DFT results

With DFT-r2SCAN, we obtain for Li₂MgPb (space group Fm-3m) an ε″ (interband, 0.5 eV) of 14, an ε″ (interband, 0.75 eV) of 6.6, an ε″ (interband, 1 eV) of 4.7, an ε″ (interband, 1.25 eV) of 1.8, an ε″ (interband, 1.5 eV) of 2.5 and an ε″ (interband, 2 eV) of 36.
Calculations on CaYRh₂As₂ (space group P-3m1) with DFT-r2SCAN yield an ε″ (interband, 3 eV) of 7.5 and an ε″ (interband, 5 eV) of 5.8.
Calculations on Hf₂Ir₃Pt₃ (space group Pmmm) with DFT-r2SCAN yield an ε″ (interband, 0.5 eV) of 23, an ε″ (interband, 0.75 eV) of 23, an ε″ (interband, 1 eV) of 28, an ε″ (interband, 1.25 eV) of 26, an ε″ (interband, 1.5 eV) of 24 and an ε″ (interband, 2 eV) of 20.
Calculations on BaPt₂Cd₄ (space group P4₂/mnm) with DFT-r2SCAN yield an ε″ (interband, 0.5 eV) of 36, an ε″ (interband, 0.75 eV) of 26, an ε″ (interband, 1 eV) of 26, an ε″ (interband, 1.25 eV) of 23, an ε″ (interband, 1.5 eV) of 20 and an ε″ (interband, 2 eV) of 16.
Calculations on Mg4Rh3Au (space group R-3m) with DFT-r2SCAN yield an ε″ (interband, 3 eV) of 8.1 and an ε″ (interband, 5 eV) of 4.3.
Calculations on Ag₃Ga₃Sn (space group P6₃/mmc) with DFT-r2SCAN yield an ε″ (interband, 3 eV) of 8.6 and an ε″ (interband, 5 eV) of 3.0.
With DFT-r2SCAN, we obtain for Hf₂CuSi (space group P2₁/m) an ε″ (interband, 3 eV) of 9.3 and an ε″ (interband, 5 eV) of 8.6.
Calculations on Mg₅Hf (space group P4/mmm) with DFT-r2SCAN yield an ε″ (interband, 0.5 eV) of 47, an ε″ (interband, 0.75 eV) of 58, an ε″ (interband, 1 eV) of 73, an ε″ (interband, 1.25 eV) of 70, an ε″ (interband, 1.5 eV) of 40 and an ε″ (interband, 2 eV) of 25.